Simulation summary

ordered Rb0.5Li1.5O [No. 164]
functional: PBE+D3
conduction-band effective mass: 0.52 m0